DFT results

Q: What does r2SCAN, without spin-orbit coupling, over all directions give for CBTS (BaCu2SnS4) [P3_121]?
A: The CBM effective mass is 0.19 m_e.

Task: estimate the r2SCAN+rVV10, without spin-orbit coupling, over all directions result for Ga2S5Se [P1].
Answer: CBM effective mass 0.77 m_e

Q: What does r²SCAN give for liberite (lithium beryllium silicate)?
A: The CBM effective mass is 0.58 m_e.

Q: What does r2SCAN+rVV10, without spin-orbit coupling, over all directions give for CdMgSe2 [Pna2_1]?
A: The CBM effective mass is 0.19 m_e.